DFT results

1. O vacancy in the vicinity of the a-Al<sub>2</sub>O<sub>3</sub>/a-HfO<sub>2</sub> interface, a-Al<sub>2</sub>O<sub>3</sub> side, 1.9 Å from interface 1, site with 3 Al nearest neighbors, Fermi level at the valence band maximum of a-HfO<sub>2</sub>, O<sub>2</sub> molecule reference: HISS (remark: one site in one model; not checked against measurements) E<sub>form</sub>(q = +1) 2.32 eV, E<sub>form</sub>(q = 0) 6.45 eV
2. Pca2₁ HfO<sub>2</sub> with Y on 9.38% and V on 9.38% of the cation sites, σ = 0, Hf<sub>26</sub>Y<sub>3</sub>V<sub>3</sub>O<sub>64</sub> SQS (one configuration), monodomain, direction 1 = longest axis, direction 3 = +P defined from the fluorite structure: DFT (LDA) (remark: not checked against measurements) effective thin-film piezoelectric constant d33,f, clamped in plane, along c -4.35 pm/V